SrV$_{11}$As$_8$O$_{35}$ in No. 75 by r2SCAN+U => shear modulus 24 GPa, Young's modulus 57 GPa
fresnoite-type K$_2$V$_3$O$_8$ by r2SCAN+U => shear modulus 22 GPa, Young's modulus 56 GPa
Nb$_6$Ni$_{16}$Ge$_3$As$_4$ in No. 166 by r²SCAN => energy of formation -0.37 eV/atom
zirconium lead nitride (Zr$_3$Pb$_2$N$_2$) in No. 166 by r²SCAN => net moment 0.00 μB/atom
LaCu6Ti8O24 in Pmmm by r²SCAN => volume 10.3 Å³/atom
(10-12)-oriented Pt2CuB surface in P63/mmc by r²SCAN => work function 5.11 eV
sodium molybdenum selenide (Na$_2$Mo$_3$Se$_4$) in No. 2 by HSE06 => calculated band gap 1.80 eV
sodium chromium fluoride (NaCrF$_6$) in No. 132, (103) slab by r2SCAN+U+rVV10 (remark: may be polar) => surface energy 0.28 J/m2
cesium gold hydride (Cs$_2$AuH$_2$) in No. 11, (102) slab by r2SCAN+rVV10 => surface energy 0.23 J/m2
Na$_2$Ge$_2$O$_5$ in No. 14 by r²SCAN => net moment 0.00 μB/atom
Zr$_{19}$C$_{16}$As$_4$ in No. 12, (106) slab by r²SCAN => work function 4.19 eV
sodium strontium palladium silicide (NaSrPd$_4$Si$_4$) in No. 123 by revTPSS => volume 17.4 Å³/atom
Ba6Zr4O13 in P4/mmm by r²SCAN => shear modulus 67 GPa, Young's modulus 165 GPa
sodium zinc titanium selenide (Na$_2$ZnTiSe$_4$) in No. 121 by r2SCAN+rVV10 => bulk modulus 34 GPa
Mg$_4$As$_2$Se in No. 227 by r²SCAN => bulk modulus 50 GPa
ordered Zr$_{0.5}$Ti$_{0.5}$Sn$_2$ in No. 22, (311) slab by r²SCAN => adsorption energy of whole H2 in r2SCAN -0.47 eV
paramontroseite VO$_2$ by r²SCAN => density 4.29 g/cm³, cohesive energy 6.01 eV/atom; vs measured: density 4 g/cm³ (paramontroseite, orthorhombic); VO2 (P21/c): cohesive energy 5.96 eV per atom (heats of formation)
Sr$_7$Pb$_2$B$_2$N$_4$ in No. 129, elements: metals by r2SCAN+rVV10 (remark: another defect is cheaper) => energy of the cheapest swap of two unlike atoms 2.17 eV
neodymium terbium tantalum nitride (Nd$_2$TbTaN$_4$) in No. 15 by PBEsol => density 10.14 g/cm³, energy above competing phases 20 meV/atom, states at Fermi level 0.23 per eV per atom
CsK$_6$Lu$_7$Hf$_5$O$_{24}$ in No. 12 by r²SCAN => energy above competing phases 63 meV/atom
manganese palladium germanide (Mn$_9$Pd$_{10}$Ge$_8$) in No. 146, (10$\bar{1}$1) slab by r²SCAN => surface energy 1.07 J/m2
Ba-La-Cu-Au compound BaLa$_4$Cu$_4$Au in No. 63 by PBEsol => net moment 0.00 μB/atom
cerium hafnium oxide (CeHf$_2$O$_6$) in No. 60, (310) slab by r²SCAN => surface energy 1.31 J/m2
thallium neodymium sulfide (TlNdS$_2$) in No. 166 by HSE06 (remark: 4f levels left out) => calculated band gap 2.16 eV